DFT results

compound, case, functional, remark, result
amorphous In-Ga-Zn-O (In:Ga:Zn = 1:3:6), "Zn atom (neighbours O at 1.88, 1.88, 2.11 and 2.25 Å; nearest metal Ga at 2.99 Å; 2.56 Å from the defect) at an O vacancy (charge +2; the missing O was bonded to 1 Ga and 2 Zn; nearest metals Ga at 1.8 Å, Zn at 2.6 Å, Zn at 3.0 Å, Zn at 3.3 Å and Zn at 3.5 Å)", HSE06 on r2SCAN geometries, such values missed their lab check; a learned potential made the glass; includes a lasting rearrangement of the glass, ⁶⁷Zn NMR quadrupolar coupling parameter C_Q -33.6 MHz; η (EFG) 0.83
non-crystalline Si3N4 with 4.3 surface NH2 and 4.3 surface NH per square nanometer, "reaction [C2H3O2]* + Mo(NMe2)4 → NMe2* + [C2H3O2]Mo(NMe2)3 (Mo(NMe2)4 = tetrakis(dimethylamido)molybdenum) at a full inhibitor layer of acetic acid (bound by AcOH + NH2* → C2H3O2* + NH3; 4.3 per nm²), in-plane cell area 1.16 nm², pressure of the gas 10 Pa", transition-state theory on rev-vdW-DF2//r2SCAN+rVV10, not checked against measurements; its edge-sharing tetrahedra may be unusually reactive; one patch of a glass that a learned potential made; the slab has a lower form; with estimated vibrations, "log10 of net reaction events per site per second at 150 °C, disregarding competing reactions -24.4; log10 of net reaction events per site per second at 250 °C, disregarding competing reactions -20.3; log10 of net reaction events per site per second at 350 °C, disregarding competing reactions -17.5"